Computed values

CH3OH* dissociation to CH3O* + H* on the NiSi(111) surface exposing both Ni and Si by RPBE//rev-vdW-DF2 => forward activation barrier from the adsorbed reactant 0.33 eV, ETS − E(gas-phase reactant) 0.08 eV
reaction star-C4* → CCC* + C* on Si-terminated tetragonal MoSi2(112), star-C4: three bare carbon atoms around a fourth by optB88-vdW//rev-vdW-DF2 (remark: the same calculation in rev-vdW-DF2 missed its lab check; the surface itself rearranges) => forward activation barrier from the adsorbed reactant 0.90 eV
the reaction CH3CH* → CH2CH* + H* on Si-terminated CoSi2(111) by rev-vdW-DF2 (remark: this method missed its lab check) => forward activation barrier from the adsorbed reactant 1.08 eV
bond scission of adsorbed CCHCHC(O)CHC that gives CCHCHCCHC* and O* on rhodium (111) by r2SCAN+rVV10//rev-vdW-DF2 (remark: the same calculation in rev-vdW-DF2 missed its lab check; the slab's lower magnetic state isn't used) => forward activation barrier from the adsorbed reactant 1.07 eV